Compound & Case & Method & Remark & Segregation energy relative to the film center (negative = favorable) [eV per Al] \\
\hline
unsupported 6-cation-layer (100) slab cleaved from ferroelectric o-HfO$_2$ (Pca21) & 2 Al_Hf (2nd cation layer) + 1 V_O per 1×2 cell, cell area 51 Å², clean slab, polar axis ∥ [001] & r²SCAN+rVV10 & this method missed its lab check; the doped film is only metastable; the doped film is only metastable with the dopants in the middle & -0.478 \\